Calculated properties

According to r²SCAN+rVV10, SnTl2TeO6 (P-31c) has an energy above hull (E_hull) of 0.0 meV atom⁻¹, a cohesive energy of 4.10 eV per atom, a crystal density of 7.25 g/cm³ and a formation enthalpy with spin-orbit coupling of -1.286 eV per atom.
According to r2SCAN meta-GGA, Al10MgO16 (R3m) has a second-order elastic constant C11 of 414 GPa, a second-order elastic constant C12 of 130 GPa, a second-order elastic constant C13 of 101 GPa, a second-order elastic constant C33 of 385 GPa, a second-order elastic constant C44 of 88.8 GPa and a second-order elastic constant C14 of -39.1 GPa.
At the r²SCAN+rVV10 shifted to the HSE06 gap level, C14H15ClN4O (P-1) shows a direct-transition absorption onset at α = 1 × 10⁴ cm⁻¹ of 4.07 eV, a calculated absorption threshold measured from the band-gap energy of 0.02 eV, a direct-transition absorption onset at α = 10 × 10⁴ cm⁻¹ of 4.10 eV, an absorption coefficient at 589 nm from direct transitions of 0.00 per μm and a limiting efficiency of a 0.5-micrometre-thick solar cell based on the direct absorption spectrum of 0.0 %.
At the r2SCAN meta-GGA level, VMnPtGa (F-43m) shows a N_3d(E_F) of V in states/(eV·V atom) of 0.47, a N_3d(E_F) of Mn in states/(eV·Mn atom) of 0.24, a N_5d(E_F) of Pt in states/(eV·Pt atom) of 0.15, a N_4s(E_F) of Ga in states/(eV·Ga atom) of 0.033 and a N_4p(E_F) of Ga in states/(eV·Ga atom) of 0.27.